Calculated properties

HSE06 hybrid DFT run on ordered Mg0.25Zn0.75S (space group P3m1), on the lattice of MgCd3S4 finished: minimum optical phonon frequency ω_min at the Γ point (imaginary modes negative) = 55.94 cm^-1
GGA-PBEsol run on AgInSn (space group Ima2) finished: minimum optical phonon frequency ω_min at the Γ point (imaginary modes negative) = 45.79 cm^-1, dimensionless electron–phonon coupling λel-ph = 0.689, mean free path of electrons at 300 K = 7.233 nm
HISS run on SrMn2Sb2 (space group P-3m1) (remark: not the ground state; doubtful: it relaxed to a cell whose proportions differ from the given one's by over 8%) finished: minimum optical phonon frequency ω_min at the Γ point (imaginary modes negative) = 66.21 cm^-1
PET-OMAD-S (machine-learned potential) run on theta-Al2Cu (space group I4/mcm) finished: minimum optical phonon frequency ω_min at the Γ point (imaginary modes negative) = 133.1 cm^-1
GGA-PBEsol run on LiCuSc2S4 (space group I-42m), on the lattice of LiCuSc2Se4 finished: minimum optical phonon frequency ω_min at the Γ point (imaginary modes negative) = 83.18 cm^-1
PBE0 run on Ag2LuGaSe4 (space group I-4) finished: minimum optical phonon frequency ω_min at the Γ point (imaginary modes negative) = 27.62 cm^-1
GGA-PBEsol run on CdGe3C2 (space group P3m1), at 5 GPa finished: minimum optical phonon frequency ω_min at the Γ point (imaginary modes negative) = 57.56 cm^-1
GGA-PBEsol run on ordered In0.5Al0.5P (space group I-42d), +3% biaxial strain in the (001) plane finished: minimum optical phonon frequency ω_min at the Γ point (imaginary modes negative) = 81.84 cm^-1
HSE06 hybrid DFT run on CaHg (space group Cmcm), on the lattice of CaZn finished: minimum optical phonon frequency ω_min at the Γ point (imaginary modes negative) = 49.64 cm^-1
HSE06 hybrid DFT run on Ti3C2N (space group I4/mmm) finished: minimum optical phonon frequency ω_min at the Γ point (imaginary modes negative) = 267.8 cm^-1
r2SCAN+D3(BJ)-ATM run on BaTiO3 (space group R-3) finished: minimum optical phonon frequency ω_min at the Γ point (imaginary modes negative) = 112.0 cm^-1, ⟨ε∞⟩ = 4.538, n_avg (long-wavelength limit, mean over directions) = 2.130, refractive index difference ne − no = -0.141 [observed: BaTiO3 (P4mm): electronic permittivity 5.4, refractive index 2.4 (average index), size of the birefringence 0.097 (single crystal, at 450 nm)]
r2SCAN meta-GGA run on W2B3 (space group Imm2) finished: minimum optical phonon frequency ω_min at the Γ point (imaginary modes negative) = 146.2 cm^-1
PET-MAD-S 1.6 (machine-learned potential) run on SrTiPt2Sn (space group I-4m2) finished: minimum optical phonon frequency ω_min at the Γ point (imaginary modes negative) = 81.76 cm^-1
GGA-PBEsol run on ordered Al0.5Sc0.5N (space group C2/m), +3% biaxial strain in the (100) plane, other dimensions held finished: minimum optical phonon frequency ω_min at the Γ point (imaginary modes negative) = 128.7 cm^-1, ⟨ε∞⟩ = 8.342, n_avg (long-wavelength limit, mean over directions) = 2.888
HSE06 hybrid DFT run on ordered Al0.4In0.2Ga0.4As (space group Cm), +2.4% biaxial strain in the (010) plane finished: minimum optical phonon frequency ω_min at the Γ point (imaginary modes negative) = 58.91 cm^-1
GGA-PBEsol run on Ga3NO3 (space group R-3m) finished: minimum optical phonon frequency ω_min at the Γ point (imaginary modes negative) = 79.24 cm^-1, κl,avg (300 K) = 16.30 W/m-K, lattice thermal conductivity perpendicular to the c axis at 300 K = 15.86 W/m-K, lattice thermal conductivity κL along c at 300 K = 17.19 W/m-K, mean phonon thermal conductivity κph at 300 K, excluding phonon-isotope scattering = 16.46 W/m-K
GGA-PBEsol run on IrRh2Ga3 (space group P4/mmm) finished: minimum optical phonon frequency ω_min at the Γ point (imaginary modes negative) = 73.48 cm^-1, 300 K lattice-scattering resistivity in the basal plane = 13.02 micro-ohm cm, c-axis electron-phonon resistivity at 300 K = 14.81 micro-ohm cm, dimensionless electron–phonon coupling λel-ph = 0.227, mean free path of electrons at 300 K = 14.76 nm
SevenNet-l3i5 (machine-learned potential) run on SrZrBi2O8 (space group C2/m) finished: minimum optical phonon frequency ω_min at the Γ point (imaginary modes negative) = 63.03 cm^-1
GGA-PBEsol run on W3V (space group Cmcm) finished: minimum optical phonon frequency ω_min at the Γ point (imaginary modes negative) = 124.6 cm^-1, dimensionless electron–phonon coupling λel-ph = 0.181, mean free path of electrons at 300 K = 22.81 nm
MACE-MPA-0 (machine-learned potential) run on Mo2CuB2 (space group Immm) finished: minimum optical phonon frequency ω_min at the Γ point (imaginary modes negative) = 137.8 cm^-1
DFT-LDA run on SrPdCuGe2 (space group I-4m2), at 16 GPa finished: minimum optical phonon frequency ω_min at the Γ point (imaginary modes negative) = 68.18 cm^-1
r2SCAN meta-GGA run on Ti6Nb2VZn3 (space group Cmmm) finished: minimum optical phonon frequency ω_min at the Γ point (imaginary modes negative) = 35.96 cm^-1
GGA-PBEsol run on Cs2HgGeCl6 (space group Fm-3m) finished: minimum optical phonon frequency ω_min at the Γ point (imaginary modes negative) = 33.55 cm^-1, ⟨ε∞⟩ = 6.551, n_avg (long-wavelength limit, mean over directions) = 2.559, refractive index difference ne − no = 0.000
PET-OMAD-S (machine-learned potential) run on Al7As2Sb5 (space group R3m), +2% uniaxial strain along [11-20] finished: minimum optical phonon frequency ω_min at the Γ point (imaginary modes negative) = 31.02 cm^-1
GGA-PBEsol run on GaBNP (space group P3m1), at 4 GPa finished: minimum optical phonon frequency ω_min at the Γ point (imaginary modes negative) = 153.4 cm^-1, κl,avg (300 K) = 155.2 W/m-K, lattice thermal conductivity perpendicular to the c axis at 300 K = 181.8 W/m-K, lattice thermal conductivity κL along c at 300 K = 102.0 W/m-K, mean phonon thermal conductivity κph at 300 K, excluding phonon-isotope scattering = 166.2 W/m-K
GGA-PBEsol run on K3In2Br5 (space group I4/mmm), +3.38% shear strain between [110] and [001] finished: minimum optical phonon frequency ω_min at the Γ point (imaginary modes negative) = 14.67 cm^-1
MACE-MPA-0 (machine-learned potential) run on Ag2CaGeCl6 (space group R3) finished: minimum optical phonon frequency ω_min at the Γ point (imaginary modes negative) = 26.04 cm^-1
r2SCAN+D3(BJ) run on Mg2Al2S3Te2 (space group P-3m1) finished: minimum optical phonon frequency ω_min at the Γ point (imaginary modes negative) = 32.25 cm^-1
GGA-PBEsol run on ordered MoAs0.4P0.6 (space group P-6m2) finished: minimum optical phonon frequency ω_min at the Γ point (imaginary modes negative) = 88.65 cm^-1, 300 K lattice-scattering resistivity in the basal plane = 13.97 micro-ohm cm, c-axis electron-phonon resistivity at 300 K = 10.74 micro-ohm cm, dimensionless electron–phonon coupling λel-ph = 0.280, mean free path of electrons at 300 K = 9.162 nm
SevenNet-l3i5 (machine-learned potential) run on Cs2SrCdBi2 (space group P-4m2) finished: minimum optical phonon frequency ω_min at the Γ point (imaginary modes negative) = 29.13 cm^-1
r2SCAN meta-GGA run on Ga2Se2Te (space group I41md), -3% biaxial strain in the (110) plane finished: minimum optical phonon frequency ω_min at the Γ point (imaginary modes negative) = 46.36 cm^-1
MACE-MPA-0 (machine-learned potential) run on SrCdCu4O6 (space group Pmm2), +1.2% biaxial strain in the (001) plane finished: minimum optical phonon frequency ω_min at the Γ point (imaginary modes negative) = 48.46 cm^-1